First-principles data

glassy InGaZnO4, In atom (neighbours O at 2.14, 2.14, 2.15, 2.17 and 2.25 Å; nearest metal In at 3.19 Å; 4.31 Å from the defect) at an O vacancy holding one H (charge 0; as H on metal; the missing O was bonded to 1 In, 1 Ga and 1 Zn; nearest metals Ga at 1.8 Å, In at 2.0 Å, Zn at 2.5 Å, Zn at 2.8 Å and Ga at 3.6 Å)
functional: LAK on r2SCAN geometries
remark: not checked against measurements; a learned potential made the glass; it may ionize in a larger cell; the isotropic part lacks core polarization; this form is never the stable one in HSE06
isotropic ¹¹⁵In hyperfine coupling: 69.0 MHz
principal ¹¹⁵In hyperfine value (smallest in size): 68.0 MHz
principal ¹¹⁵In hyperfine value (middle in size): 68.0 MHz
principal ¹¹⁵In hyperfine value (largest in size): 71.0 MHz

[RuO(HO2)2(O2)(H2O)] in aqueous solution, trigonal bipyramidal, triplet, ligand bound by 3 O, protonated at O ×2; ligand, in any protonation state: peroxide
functional: ωB97M-V/SMD//B3LYP-D4 with 12 explicit outer waters
remark: a ligand is largely a radical, so the oxidation state is only formal; a structure keeps a stray imaginary mode
total intrinsic atomic orbital charge on the outer waters: 0.29 e

amorphous In-Zn oxide (In:Zn = 1:2), O atom (bonded to 1 In and 2 Zn; 3.82 Å from the defect) at interstitial H (charge +1; as a hydroxyl; nearest metals Zn at 2.4 Å, Zn at 2.6 Å, Zn at 2.6 Å, Zn at 2.6 Å and Zn at 2.7 Å)
functional: HSE06 on r2SCAN geometries
remark: such values missed their lab check; a learned potential made the glass; the structure isn't a minimum in HSE06
quadrupole coupling C_Q of ¹⁷O: 3.15 MHz

aqueous [Ru(NH3)6]³⁺, octahedral, doublet
functional: B3LYP-D4/C-PCM with no outer waters
N-H bond length of the most positive H: 1.027 Å
zero-point energy: 622.9 kJ/mol
harmonic wavenumber of the symmetric stretch of the bonds to Ru: 476 cm-1
coordination number of Ru: 6

Mo(110)-(2×1)-O (θ = 1/2, 3-fold hollow sites), surface Mo atom (bonded to O and 10 Mo, and to C of the adsorbate; 1.0 Å below the adsorbate-free surface's top heavy atom) beside reacted ZnEt2 (split into C2H5Zn (on Mo) and C2H5 (on Mo)), coverage 0.89 per nm²
functional: r2SCAN+rVV10
remark: other products may be lower
bond length Mo-O: 2.07 Å
shortest bond length Mo-Mo: 2.57 Å
longest bond length Mo-Mo: 3.26 Å
bond length Mo-C (to the adsorbate): 2.26 Å

the reaction Mo(NH3)Br2* → Mo(NH2)Br2* + H* on Mo/N-terminated β-Mo2N(001)
functional: harmonic transition-state theory on RPBE//rev-vdW-DF2
remark: the barrier may be too low, as DFT didn't follow the whole path
log10 of the forward rate constant in s⁻¹ (200 °C): 2.2
log10 of the forward rate constant in s⁻¹ (300 °C): 4.0
log10 of the forward rate constant in s⁻¹ (400 °C): 5.3
log10 of the backward rate constant in s⁻¹ (300 °C, per site at unit coverages): 4.3

antimony-doped 4H-SiC (P6_3mc) containing 3.0×10²¹ cm⁻³ of substitutional Sb_Si (6.25% of that sublattice), periodic array of neutral dopants, site beside 4 C (quasi-cubic), at the undoped r2SCAN lattice, site symmetry 3m, no spin-orbit coupling
functional: TASK on r2SCAN geometries
remark: not checked against measurements; another form is close in energy, and other methods may prefer it
number of free electrons per dopant: 1

bare TiN(100), C6H6 adsorbed, 1.16 nm² cell
functional: RPBE//r2SCAN+rVV10
remark: not checked against measurements
molecular adsorption energy (negative if bound): 0.41 eV

reaction Ru(acac)2(CO)2(g) + 4 [AlH(CH3)2]2(g) → RuAl6(s) + 2 Al(acac)(CH3)2(g) + 2 CO(g) + 4 H2(g) + 12 CH3(g), acac: acetylacetonate
functional: RPBE//rev-vdW-DF2
remark: this method missed its lab check, putting depositions too far uphill
electronic reaction energy: 17.72 eV
reaction free energy with each gas at 1 bar (200 °C): 6.65 eV
reaction free energy with each gas at 1 bar (300 °C): 4.64 eV
reaction free energy with each gas at 1 bar (400 °C): 2.65 eV

gas-phase dissociative ionization e⁻ + ScH(NHMe)2 → ScH(NHMe)⁺ + NHMe + 2 e⁻
functional: PBE0-D3(BJ)//ωB97X-D3(BJ)
remark: not checked against measurements
thermochemical threshold energy at 0 K: 9.91 eV

hydrogen-terminated silicon (100)-(2×1) with one hydrogen atom at each end of every dimer, gain peak (mostly the twist of CH2 bonded to C and Si) in the infrared difference spectrum (after less before, reacting groups only, field normal to the surface, 20 cm-1 line width) of the step Si-H* + Si(nPr)(OMe)3 → Si-Si(nPr)(OMe)2* + MeOH, 1.2 nm² cell
functional: r2SCAN+rVV10
remark: the product may have lower forms
harmonic wavenumber: 993 cm-1

clean RuAl(110) slab, C atom (bonded to H and 2 O, and to Ru of the surface) of intact adsorbed HCOOH, coverage 1.00 per nm²
functional: PBEsol ΔSCF on r2SCAN+rVV10 geometries
remark: its lab check passed, but had no case like this; at best metastable, as a reacted form is lower
core-level C 1s binding energy (from the Fermi level, calibrated to one measured line): 286.69 eV

α-quartz SiO2 (P3221), Mg on Si's site, net spin 1 μB at charge +1 and 0 μB at charge 0
functional: HISS
remark: it has rearranged away from the named sites; the same atoms are lower as another defect; the carrier changes its orbital on the way; such barriers missed their lab check, and real ones can be far lower
Marcus capture barrier (hole capture at charge 0): 0.00 eV

gaseous SiH3(CF3), name: (trifluoromethyl)silane
functional: PBE0-D3(BJ)//ωB97X-D3(BJ)
remark: not checked against measurements; the ion is at best metastable
adiabatic ionization energy: 10.64 eV
anion vertical detachment energy: 1.41 eV

hydroxylated (010) face of beta-Ga2O3, originally bearing 5.8 terminal and 5.8 bridging OH per square nanometer, of which 2.9 per square nanometer are replaced by bromine, reaction OH(surface) + HBr(g) → Br(surface) + H2O(g), 1.37 nm² cell
functional: HSE06//r2SCAN+rVV10
remark: not checked against measurements
mean reaction energy (from zero up to this coverage): -0.65 eV
mean reaction energy (from 0.7 per nm² up to this coverage): -0.65 eV

electron-impact ion-pair formation from gas-phase H2CN giving N⁺ and CH2⁻, parent molecule: methaniminyl radical
functional: PBE0-D3(BJ)//ωB97X-D3(BJ)
remark: not checked against measurements
thermochemical threshold energy at 0 K: 20.58 eV

the third transition state in the aqueous cleavage of the Si-O bond of Si(OH)2F-OSi(OH)3 (a cluster model of SiO2) by water (helped by H3PO4), 3 further explicit waters, etchant at 1 mol/L, associative path; at this point: Si-O breaks
functional: B3LYP-D4/C-PCM
Si-O distance (bond to the leaving group): 2.246 Å
magnitude of the imaginary frequency: 141 cm-1

an O vacancy holding one H in amorphous In-Ga-Zn oxide (In:Ga:Zn = 1:1:2), mean over sites
functional: r2SCAN + transition-state theory
remark: a learned potential made the glass; not checked against measurements
log10 of the lowest-barrier hop's rate per second (charge +1, H moves among the metals, at 100 °C): -9.9
log10 of the lowest-barrier hop's rate per second (charge +1, H moves among the metals, at 250 °C): -3.2
log10 of the lowest-barrier hop's rate per second (charge +1, H moves among the metals, at 400 °C): 0.4

gas-phase reaction ZrF(OH)3 → ZrF(OH)2 + OH
functional: a collision-limit estimate on ωB97M(2)//PBE0-D3(BJ)
remark: not checked against measurements
log10 of an upper bound on the high-pressure rate constant in s⁻¹ (200 °C): -40.5
log10 of an upper bound on the high-pressure rate constant in s⁻¹ (300 °C): -30.5
log10 of an upper bound on the high-pressure rate constant in s⁻¹ (400 °C): -23.5

α-Al2O3 (R-3c), complex of a Si atom occupying an Al lattice site and a vacant Al site, charge -2, C3 symmetry, atom: the defect's Si, with 6 O as neighbours
functional: r²SCAN
single-atom (Einstein) wavenumber (stiffest axis, with all other atoms held): 529 cm-1
single-atom (Einstein) wavenumber (middle axis, with all other atoms held): 528 cm-1
single-atom (Einstein) wavenumber (softest axis, with all other atoms held): 471 cm-1

the reaction CH2C(C)C(C)CH2O* → CH2C(C)C(C)CH2* + O* on Ru(0001) precovered with 11.8 O per nm², 1.02 nm² cell
functional: rev-vdW-DF2
C-O distance in the transition state (breaking bond): 1.86 Å
magnitude of the transition state's imaginary frequency (rigid slab): 497 cm-1
net Bader charge on the adsorbate in the transition state: -1.03 e
zero-point correction to the forward barrier: -0.08 eV

the gas-phase reaction Ti(NMe2)4 + NH3 → Ti(NH2)(NMe2)3 + HNMe2
functional: transition-state theory on ωB97M(2)//PBE0-D3(BJ)
remark: not checked against measurements; the barrier from the reactants' complex may be much higher
log10 of the rate per molecule in s⁻¹ under 100 Pa of the co-reactant (200 °C): -3.7
log10 of the rate per molecule in s⁻¹ under 100 Pa of the co-reactant (300 °C): -2.6
log10 of the rate per molecule in s⁻¹ under 100 Pa of the co-reactant (400 °C): -1.8

an isolated pair of neutral K and Pd atoms, lowest electronic state found, the interaction energy over the bare nuclei's repulsion
functional: scalar-relativistic r2SCAN
remark: not checked against measurements
screening function (2 Å apart): -6.5e-05
screening function (2.2 Å apart): -0.000194

AlCo (Pm-3m), freestanding (110) thin film (t = 0.8 nm), 4 atomic layers, 300 K, current along [001]
functional: PBEsol
remark: not checked against measurements
ballistic conductance per width: 9.51 G₀/nm
ballistic conductance per cross-sectional area: 0.923 ×10¹⁵ S/m²
ratio to the bulk's ballistic conductance per area: 1.90
ratio to the bulk's conductivity (at the same constant relaxation time): 1.46

GeH2 on clean Cu(111), coverage 1.14 per nm², reacted: split into Ge (on Cu) and 2 × H (on Cu), 2 Ge-H bonds opened
functional: RPBE
remark: the same calculation in r2SCAN+rVV10 missed its lab check; other products may be lower
reactive adsorption energy from the gas (negative if exothermic): -2.10 eV

gas-phase reaction ZnH(iBu) → ZnH + iBu
functional: a collision-limit estimate on ωB97M-V//PBE0-D3(BJ)
remark: not checked against measurements
log10 of an upper bound on the high-pressure rate constant in s⁻¹ (200 °C): -13.6
log10 of an upper bound on the high-pressure rate constant in s⁻¹ (300 °C): -8.0
log10 of an upper bound on the high-pressure rate constant in s⁻¹ (400 °C): -4.0

H interstitial in amorphous In-Ga-Zn-O (In:Ga:Zn = 1:1:4), charge +1, as a hydroxyl whose O is bonded to Zn at 1.95 Å, Zn at 1.96 Å, with the next O 2.54 Å from H
functional: r²SCAN
remark: a learned potential made the glass; this method's wavenumbers just missed their lab check
harmonic O-H stretch wavenumber: 3702 cm-1
O-H bond length: 0.968 Å
Bader charge of H: 0.58 e

aqueous Ge–Si oxidation reaction between H2O2 and the GeF3–SiH3 molecular cluster model of SiGe, 3 further explicit waters, etchant at 1 mol/L, multistep oxidation
functional: PBE0-D3(BJ)/SMD//B3LYP-D4
remark: this method missed its lab check; no saddle was found, so a constrained structure stands in for it
Gibbs energy of the first transition state relative to the separated reactants (Si-O forms, Ge-Si breaks and 2 H transfers, 25 °C): 32.3 kJ/mol

NbAl3 (I4/mmm), Nb-on-Al antisite defect, the 2b Al site, D022 structure
functional: r2SCAN + defect scattering theory
remark: not checked against measurements; only the initial slope, as a whole at.% may add far less; may not be converged with the cell's size
residual resistivity in the dilute limit (averaged over directions): 136 μΩ cm per at.%
residual resistivity in the dilute limit (along a): 170 μΩ cm per at.%
residual resistivity in the dilute limit (along c): 70.0 μΩ cm per at.%

hexagonal ZnO (P63mc) with Nb substituting for 6.25% of the Zn atoms (2.6×10²¹ cm⁻³), periodic array of neutral dopants, at the undoped r2SCAN lattice, no spin-orbit coupling
functional: r²SCAN
remark: not checked against measurements
magnetic moment per dopant: 2.03 μB
magnetic moment on Nb: 1.49 μB
magnetic moment on Nb's neighbors: 0.10 μB

calcium- and zirconium-codoped wurtzite AlN, with 16.7% and 16.7% of cation sites occupied, respectively, (0001) film at -3% biaxial strain, one quasi-random Al32Ca8Zr8N48 cell
functional: r²SCAN
remark: not checked against measurements
longitudinal sound speed along c at open circuit: 8.80 km/s

gas-phase reaction InF3(SMe2) → InF3 + Me2S
functional: a collision-limit estimate on CCSD(T)//PBE0-D3(BJ)
remark: not checked against measurements
log10 of an upper bound on the high-pressure rate constant in s⁻¹ (200 °C): 3.5
log10 of an upper bound on the high-pressure rate constant in s⁻¹ (300 °C): 5.9
log10 of an upper bound on the high-pressure rate constant in s⁻¹ (400 °C): 7.6